beta-LiAl (Fd-3m) by PW91 => volume 16 Å³/atom